Simulation summary

* orthorhombic CdZn2STe2 (space group Imm2), (100) surface, 12.6 Å film: Stillinger-Weber (force field) E_surf 0.72 J m⁻²
* orthorhombic MnAl2Ge (space group Cmcm), (001) surface, 3.9 Å film: PET-OMat-S (machine-learned potential) E_surf 1.53 J m⁻²